Calculated properties

TiWO5 (space group Pmc2_1), +1% biaxial strain in the (001) plane by PET-OMAD-S (machine-learned potential) -> strain energy per atom 0.219 meV per atom, average of the two in-plane principal stresses (tension taken as positive) 0.037 GPa